Computed values

Calculations on HCOOH(ads) → CHOH(ads) + O(ads) on Mo(110) at an O precoverage of 6.2 nm⁻² (cell cross-section 1.12 nm^2) with rev-vdW-DF2 (remark: this method missed its lab check on clean surfaces' barriers; the layer rearranges into a higher form than its reference, and a lower one may exist; the barrier may be too high, as the path starts above the reactants' lowest state) yield a barrier height from the adsorbed reactant to the transition state of 0.36 eV.
With rev-vdW-DF2, we obtain for the reaction Rh(cod)(Cp)* → Rh(cyclo[CH2CH2CHCHCH2CHCHCH])(Cp)* + H* on Rh(111) precovered with 5.1 O per nm² (1.57 nm² cell, cod: 1,5-cyclooctadiene) (remark: this method missed its lab check on clean surfaces' barriers) a barrier height from the adsorbed reactant to the transition state of 0.68 eV and an ETS(covered) − ETS(clean), both relative to the gas phase of -0.07 eV.
With RPBE//rev-vdW-DF2, we obtain for cyclo[CCH(O)CHCHCHCH]* → cyclo[CCCH(O)CHCHCH]* + H* on Ru(10-11) a barrier height from the adsorbed reactant to the transition state of 0.54 eV.